Calculated properties

In2Ga2SbAs3 (R3m) | r2SCAN+D4 | energy of formation: -0.33 eV/atom
Cs2PoBrCl5 (I4mm, No. 107) | r2SCAN+rVV10 (remark: doubtful: it includes the strain energy of another functional's geometry) | energy of formation: -1.66 eV/atom
Cs2TiBr5I (I4mm, No. 107) | DFT-r2SCAN | energy of formation: -1.81 eV/atom
Ba3Ta2O8 (R-3m, No. 166) | MACE-MPA-0 (machine-learned potential) | energy of formation: -3.13 eV/atom
Ta2TiN3 (P-62c, No. 190) | WC (remark: doubtful: it includes the strain energy of another functional's geometry) | energy of formation: -1.71 eV/atom
KRbPdO2 (C2/m, No. 12) | TM | energy of formation: -1.09 eV/atom
Ca3MgAs2N6 (P1) | DFT-PBEsol | energy of formation: -0.66 eV/atom
InGa6N5As2 (R3m, No. 160) | r2SCAN+D3(BJ) (remark: doubtful: it includes the strain energy of another functional's geometry) | energy of formation: -0.33 eV/atom
Ca3NF3 (P2_1/m, No. 11) | DFT (LDA) (remark: doubtful: it includes the strain energy of another functional's geometry) | energy of formation: -3.11 eV/atom
La2TeSeHF (Imm2) | PET-MAD-S 1.6 (machine-learned potential) | energy of formation: -2.41 eV/atom
Cs2Rb4OTe2 (C2/m, No. 12) | r2SCAN+D3(BJ)-ATM | energy of formation: -1.23 eV/atom
AgGe2SiP4 (Fmm2, No. 42) | PBEsol+D3 (remark: doubtful: it includes the strain energy of another functional's geometry) | energy of formation: -0.03 eV/atom